Calculated properties

Ag6SiO4(SeO4) (I4_1/amd, tetragonal), Cr_Ag defect, frac. coords [0.2, 0, 0], Wyckoff symbol 16f
functional: r²SCAN with HSE06 band edges
remark: further charges may be stable
number of unpaired electrons per defect of charge +1: 4

LaSc0.625Ti0.375O3 (Pnma, orthorhombic), random substitutional alloy
functional: r²SCAN+U
atomic volume: 13.1 A^3/atom

B2 LiHg, (1 1 1) face, terminated by Hg over Li and, on the other side, terminated by Li over Hg
functional: r2SCAN
surface energy γ̄ (mean of top and bottom surfaces): 0.68 J/m²
mean surface stress (fxx + fyy)/2 (tension positive): 0.2 N/m

Ag3FeF8 (P1), (010) surface, ending in F over F and Fe, from the bulk band edges
functional: r2SCAN
VBM depth below vacuum: 7.24 eV

Nb2CoSi2 (Immm), (001) surface, ending in Nb over CoSi2
functional: r2SCAN
directionally averaged tensile surface stress: -0.7 N/m

hafnon (hafnium silicate), P_Si-Ti_Hf
functional: r2SCAN
metastable charge-state transition level (3-/4-) referenced to the VBM: 6.07 eV

W3Fe3N (Fd-3m), dilute Al solute
functional: r2SCAN
remark: it replaces Fe
ΔH_soln (at solute saturation): 1.18 eV
misfit volume ΔV: 1.8 Å³ per solute atom

anatase titanium dioxide (I4_1/amd, tetragonal), F_O-F_O
functional: r2SCAN
binding energy of the complex for F_O[+] + F_O[+] -> (F_O-F_O)[2+] (energy released on pairing): -0.06 eV